Calculations on Pd3Rh (Pm-3m) with revPBE (remark: doubtful: it includes the strain energy of another functional's geometry) yield a ΔE_mix vs. Fm-3m Pd and Fm-3m Rh of 77.53 meV atom⁻¹.
Calculations on PdRh3 (Pm-3m) with r2SCAN (remark: doubtful: it includes the strain energy of another functional's geometry) yield a ΔE_mix vs. Fm-3m Pd and Fm-3m Rh of 100.8 meV atom⁻¹.